Calculated properties

bare TiN(100) versus amorphous Si3N4 with 4.3 NH2 and 4.3 NH per nm², initial uptake of (2,4-dimethylpentadienyl)(ethylcyclopentadienyl)ruthenium after the inhibitor 3-hexyne (100 Pa; a full layer wherever it stays), precursor at 10 Pa
functional: transition-state theory on r²SCAN+rVV10 (no better than guessing on published processes)
remark: this method missed its lab check on sticking probabilities; first steps on ideal surfaces, not a film's selectivity; one patch of a glass that a learned potential made; the slab has a lower form; this approach missed its lab check on selectivity; uptake on Si3N4 may be too low; uptake on TiN(100) is rough
log10 of the uptake rate on TiN(100) over that on Si3N4 (250 °C): -30.7
log10 of the uptake rate on TiN(100) over that on Si3N4 (350 °C): -26.7